DFT results

compound & case & functional & remark & distance between Ga and its nearest Si neighbour [Å] & Ga–Si stretching force constant for the nearest Si atom [eV/Å²] & d(Ga–Si) for the 2nd–3rd nearest Si atoms [Å] & Ga–Si stretching force constant for the 2nd to 3rd nearest Si atoms [eV/Å²] & Ga–Si distance (4th nearest Si atom) [Å] & spring constant along the line from gallium to the 4th closest silicon atom [eV/Å²] \\
\hline
4H-SiC & Ga substituting for C (Ga$_\text{C}$), 4H, C(h) site, charge state +1, 2 unpaired electrons & hybrid DFT (HSE06) & its small supercell probably lowers the symmetry; from a small supercell, whose images affect the defect strongly & 2.16 & 17.1 & 2.22 & 10.7 & 2.22 & 11.5 \\